DFT results

trigonal RbNa5Se3 (P-3m1); r²SCAN; density ρ 2.81 g/cc; formation energy ΔE_cp relative to the most competing phases 42 meV/atom; crystal binding energy relative to isolated atoms 2.76 eV/atom
tetragonal CsCuMoSe4 (I-4); r2SCAN+rVV10; density ρ 5.07 g/cc; formation energy ΔE_cp relative to the most competing phases 4 meV/atom; crystal binding energy relative to isolated atoms 3.85 eV/atom